1. Ge1 Ni1 Pt2 (No. 69): r2SCAN meta-GGA bulk modulus 214 GPa